First-principles data

DFT (r2SCAN) predicts that Lu2NiSn6 [Cmmm] has a shear modulus μ of 43 GPa and a tensile modulus of 107 GPa.
DFT (r2SCAN) gives ScBiPrNaO6 [#7] (remark: 4f moments left out) a magnetization M of 0.00 μ_B/atom.
hybrid DFT (HSE06) predicts that SiNCl [Pca21] has a computed energy gap of 6.97 eV.
DFT (r2SCAN) predicts that La3SiN [Pm-3m] has a magnetization M of 0.00 μ_B/atom.